First-principles data

Formula & Symmetry & Case & Functional & Result \\
\hline
CaPbTi$_{2}$O$_{6}$ & P4/mmm, No. 123 & - & GGA-PBEsol & volume per atom 11.7 Å3/atom \\
Ni$_{3}$In$_{2}$Bi$_{2}$ & C2/m, No. 12 & under biaxial strain of +4.5% in the (100) plane, other dimensions fixed & r²SCAN & mean distance to the closest neighbouring atom 2.676 Å; shortest Bi–X distance (X in the first shell) 2.665 Å; distance from Bi to its farthest first-shell neighbor 3.118 Å \\